Computed values

Within DFT-r2SCAN, tetragonal Rb2In3(110) surface in I4/mmm, #139 (terminated by a half-occupied layer of Rb over In) is found to have an outer atoms move out from slab middle (Rb) of 0.43 Å.
The (111) surface of La2NiScO6 in P21/c (ending in 4 O over O) was studied in r2SCAN+U, where its outer atoms move out from slab middle (O) equals -0.22 Å.
orthorhombic TiP2S6(100) surface in Fdd2, #43 (terminated by a half-occupied layer of S over S, P, 2 S, Ti, a half-occupied layer of S and S) was studied in DFT-r2SCAN, where its outer atoms move out from slab middle (S) equals -0.17 Å.
Within r2SCAN+U, the (110) surface of MgNiSnO4 in Imma (ending in half a plane of Mg over NiSnO4) is found to have an outer atoms move out from slab middle (Mg) of -0.84 Å.